Calculated properties

In experiments on ZnO (P63mc), the band gap is 3.2 eV (300 K). Calculations on zinc oxide (ZnO) [Pm-3n] with DFT-HSE06 yield a computed least direct gap of 2.70 eV. With DFT-r2SCAN, we obtain for AcWN3 [R3c] a computed least direct gap of 1.41 eV.